* Ag2TaPO6 (space group P-1, triclinic): r2SCAN relative permittivity εr (electronic contribution, averaged over directions) 3.802, long-wavelength refractive index n∞ averaged over polarisation directions 1.950
* Na2KPS4 (space group I-42m, tetragonal): r2SCAN mean atomic volume 25 Å³ per atom
* BaMgOPo (space group P6_3mc, hexagonal), (0001) in-plane biaxial strain of +1%: PET-MAD-S 1.6 (machine-learned potential) (remark: without LO-TO splitting) highest-frequency Γ mode without LO–TO splitting 617 cm⁻¹
* NbTa2Mo3 (space group Cmm2, orthorhombic): PBEsol resistivity ρ at 300 K 9 μΩ·cm
* Tl2In3P3S3 (space group Pm, monoclinic): PET-OMAD-S+D3(BJ) (machine-learned potential) formation energy -0.2 eV per atom
* 6R-lead(II) iodide: HSE06 theoretical direct band gap 2.965 eV [observed: PbI2 (P-3m1): band gap 2.53 eV (low temperature, exciton energy plus binding energy, exciton spectroscopy)]
* AgZnAlTe3 (space group Cm, monoclinic): r2SCAN+rVV10 formation energy -0.4 eV per atom
* MoNiSi2 (space group P4/nmm, tetragonal), lattice parameters set to TiNiSi2 values: r2SCAN average distance from each atom to its closest neighbor 2.411 angstrom, ⟨d⟩ from the Mo site to its 12 NNs 2.723 angstrom